Simulation summary

At the r2SCAN meta-GGA level, a neutral vacancy on the oxygen sublattice (V_O) in α-AlNaO2 (space group R-3m, no. 166) shows a change in total cell magnetization due to one vacancy of 0.00 Bohr magnetons.

At the r²SCAN+rVV10 level, a neutral vacancy on the tellurium sublattice (V_Te) in orthorhombic BiTe3Zr4 (space group Pmmn, no. 59) shows a change in total cell magnetization due to one vacancy of 0.00 Bohr magnetons.

At the r2SCAN meta-GGA level, a neutral vacancy on the lanthanum sublattice (V_La) in trigonal Ag3As6La3LiMg2 (space group P31m, no. 157) shows a change in total cell magnetization due to one vacancy of 0.00 Bohr magnetons.

At the r2SCAN meta-GGA level, a neutral vacancy on the oxygen sublattice (V_O) in cubic AlO12Sr4Ti3 (space group Im-3m, no. 229) shows a change in total cell magnetization due to one vacancy of 1.05 Bohr magnetons.

According to r2SCAN meta-GGA, a neutral vacancy on the oxygen sublattice (V_O) in perovskite IrO3Sr (space group Pnma, no. 62) has a change in total cell magnetization due to one vacancy of 0.05 Bohr magnetons.

At the DFT (PBEsol) level, a neutral vacancy on the gallium sublattice (V_Ga) in tetragonal GaNi2Pt (space group P4/mmm, no. 123) shows a change in total cell magnetization due to one vacancy of 1.35 Bohr magnetons.

At the r2SCAN meta-GGA level, a neutral N vacancy in BeThN2 (space group P21/c) shows a change in total cell magnetization due to one vacancy of 1 Bohr magnetons.

At the r2SCAN meta-GGA level, a neutral vacancy on the nitrogen sublattice (V_N) in rhombohedral HfLi2N3Sc (space group R3m, no. 160) shows a change in total cell magnetization due to one vacancy of 0.00 Bohr magnetons.

According to r2SCAN meta-GGA, a neutral vacancy on the sulfur sublattice (V_S) in orthorhombic Hf3NiS6 (space group Pnma, no. 62) has a change in total cell magnetization due to one vacancy of 0.00 Bohr magnetons.

According to r2SCAN meta-GGA, a neutral Ta vacancy in KTaO3 (space group Pm-3m) has a change in total cell magnetization due to one vacancy of 1 Bohr magnetons.

According to r²SCAN+rVV10, a neutral vacancy on the germanium sublattice (V_Ge) in triclinic GeTe5Zn3 (space group P1, no. 1) has a change in total cell magnetization due to one vacancy of 0.00 Bohr magnetons.

According to r²SCAN+rVV10, a neutral Bi vacancy in CaSn2Bi (space group Cmcm) has a change in total cell magnetization due to one vacancy of 0.00 Bohr magnetons.

At the r2SCAN meta-GGA level, a neutral Pt vacancy in Pt3In5 (space group P4/nmm) shows a change in total cell magnetization due to one vacancy of 0.00 Bohr magnetons.

According to r2SCAN meta-GGA, a neutral vacancy on the oxygen sublattice (V_O) in tetragonal O3SrTa (space group I4/mcm, no. 140) has a change in total cell magnetization due to one vacancy of 0.00 Bohr magnetons.

According to r2SCAN meta-GGA, a neutral N vacancy in MnTiN2 (space group P-3m1) has a change in total cell magnetization due to one vacancy of 0.17 Bohr magnetons.

At the r²SCAN+rVV10 level, a neutral vacancy on the antimony sublattice (V_Sb) in orthorhombic Ag2SbTb5 (space group Fmmm, no. 69) (remark: 4f moments left out) shows a change in total cell magnetization due to one vacancy of -0.69 Bohr magnetons.

According to r²SCAN+rVV10, a neutral vacancy on the sulfur sublattice (V_S) in rhombohedral As4CdIn4S (space group R3m, no. 160) has a change in total cell magnetization due to one vacancy of 0.00 Bohr magnetons.

According to r2SCAN meta-GGA, a neutral vacancy on the nitrogen sublattice (V_N) in tetragonal In2NZr4 (space group I4_1/amd, no. 141) has a change in total cell magnetization due to one vacancy of 0.00 Bohr magnetons.

According to r²SCAN+rVV10, a neutral Cu vacancy in Cu2HgSiTe3Se (space group Cm) has a change in total cell magnetization due to one vacancy of 0.00 Bohr magnetons.

At the r2SCAN meta-GGA level, a neutral Si vacancy in Lu8Si4O19 (space group P1) shows a change in total cell magnetization due to one vacancy of 0.00 Bohr magnetons.

According to r2SCAN meta-GGA, a neutral vacancy on the oxygen sublattice (V_O) in orthorhombic IrO16Ru7 (space group Immm, no. 71) has a change in total cell magnetization due to one vacancy of -0.09 Bohr magnetons.

At the r2SCAN meta-GGA level, a neutral Ho vacancy in HoIr (space group Pm-3m) (remark: 4f moments left out) shows a change in total cell magnetization due to one vacancy of 0.00 Bohr magnetons.

At the r2SCAN meta-GGA level, a neutral vacancy on the iron sublattice (V_Fe) in tetragonal FePt2W (space group P4/mmm, no. 123) shows a change in total cell magnetization due to one vacancy of 3.51 Bohr magnetons.

At the r2SCAN meta-GGA level, a neutral Ni vacancy in Ni4GeSi (space group P-6m2) shows a change in total cell magnetization due to one vacancy of 0.00 Bohr magnetons.